Simulation summary

crystal  symmetry  system  theory  remark  result
dissociation of adsorbed O₃ into adsorbed O₂ and O on O-precovered Rh(111) (9.9 O atoms per nm²)  -  1.01 nm² of surface per periodic cell  r2SCAN+rVV10//rev-vdW-DF2  the same calculation in rev-vdW-DF2 missed its lab check on clean surfaces' barriers; the layer rearranges into a higher form than its reference, and a lower one may exist; the saddle has no imaginary mode on a rigid slab; the search may have missed a lower arrangement of the layer; the slab's lower magnetic state isn't used  Ea,rev (from separately adsorbed products) 1.98 eV
the reaction Ni(tmeda)Cl2* → Ni(CH3N(CH2)CH2CH2N(CH3)CH3)Cl2* + H* on Ni/Si-terminated NiSi(111)  -  tmeda: tetramethylethylenediamine  optB88-vdW//rev-vdW-DF2  the same calculation in rev-vdW-DF2 missed its lab check; it probably has a faster way to split  activation barrier relative to the adsorbed reactant 1.75 eV; Ea,app (from the gas-phase reactant) -0.61 eV
MoP  P6̄m2, no. 187  H trapped at a vacancy of P, H with 3 Mo and 1 P neighbors, including P vacancy formation, chemical potentials from gaseous H₂ for H and the pure element for P  RPBE on rescaled r2SCAN geometries  not checked against measurements  E_sol (no ZPE) 2.67 eV; dissolution energy with r2SCAN zero-point correction 2.67 eV
O in place of N at the 180° domain wall on (10-10) in wurtzite AlN  -  the zigzag inversion boundary IDB*, charge +1, one defect per 93 Å² of wall, wall moving held flat  r2SCAN+rVV10  not checked against measurements; uncorrected for its images' field, which can attract the wall  Eb (wall step through the defect, easier direction) 2.913 eV; domain-wall step barrier through the defect, harder direction 3.127 eV; overall activation energy for the domain wall to cross the defect, easier direction 3.246 eV; maximum cumulative energy rise as the domain wall passes the defect, harder direction 3.281 eV